Pd5Si3 (C2/c) / r2SCAN meta-GGA / average volume per atom 14.4 Å³/atom
monoclinic TlAsCl4 (P21/c, monoclinic) / r2SCAN+rVV10 / average volume per atom 28.6 Å³/atom
SrZnOS (P212121) / r2SCAN meta-GGA / average volume per atom 18.9 Å³/atom
orthorhombic Cs2NaGeCl5 (Cmc21, orthorhombic) / r2SCAN+rVV10 / average volume per atom 31.2 Å³/atom
NaTlFeBr5 (C2/c) / r2SCAN+U+rVV10 / average volume per atom 33.0 Å³/atom
Cs2Au2UTe4 (C2/m) / r2SCAN+rVV10 / average volume per atom 36.6 Å³/atom
Mg3RuGa2 (Immm) / r2SCAN meta-GGA / average volume per atom 17.7 Å³/atom
trigonal Pb4I7Br (P3m1, trigonal) / r2SCAN+rVV10 / average volume per atom 41.4 Å³/atom
K6PbBr8 (R-3) / r2SCAN+rVV10 / average volume per atom 34.6 Å³/atom
tetragonal Ti3Nb2 (I4/mmm, tetragonal) / r2SCAN meta-GGA / average volume per atom 17.8 Å³/atom
Cr2PaSbO8 (I-4m2) / r2SCAN+U / average volume per atom 13.3 Å³/atom
trigonal Ca10(PO4)6Te (P-3, trigonal) / r2SCAN meta-GGA / average volume per atom 13.3 Å³/atom
tetragonal AgBi2O4 (P4/ncc, tetragonal) / r2SCAN meta-GGA / average volume per atom 16.9 Å³/atom
cubic MoCo4Pt (F-43m, cubic) / r2SCAN meta-GGA / average volume per atom 12.3 Å³/atom
Y4GaTe3 (Cmmm) / r2SCAN+rVV10 / average volume per atom 28.4 Å³/atom
tetragonal Rb2PoBr2Cl4 (I4/m, tetragonal) / r2SCAN+rVV10 / average volume per atom 31.8 Å³/atom